DFT results

## In2Sn3S3Te3 (space group R3m, no. 160), on the lattice of In2Ge3S3Te3
r²SCAN+rVV10 results
calculated electronic band gap: 0.00 eV

## Ba2AuAg3Ge4 (space group P-4m2, no. 115)
PET-OMAD-S (machine-learned potential) results
mean atomic volume: 22.2 Å³/atom